DFT results

(101)-oriented alpha-cristobalite SiO2 with 4.9 Q3 Si-OH surface sites per nm², band of the antisymmetric deformation of CH3 bonded to N (12 modes per cell) at the reacting site after the step Zn-O-H* + Hf(NMe2)4 → Zn-O-Hf(NMe2)3* + HNMe2 (earlier: ZnMe2 binds at O-H and loses Me as CH4, then H2O replaces the grafted group's Me with OH, releasing CH4), 1.6 nm² per periodic cell | r2SCAN+rVV10 (remark: such values missed their lab check in r2SCAN+rVV10; the product may have lower forms) | intensity-weighted centroid of the harmonic frequencies 1483 cm-1 | vibrational wavenumber in the harmonic approximation with hydrogen exchanged for deuterium 1066 cm-1
3C-carborundum (F-43m), defect pair of a hydrogen interstitial and phosphorus at the silicon position, 3C polytype, charge 0, C3v symmetry, local vibrational mode: the 2nd highest of 4 found about its light atoms | RPBE at r2SCAN's lattice (remark: the defect has a further local mode, which wasn't calculated) | harmonic wavenumber ν̃ 1373 cm-1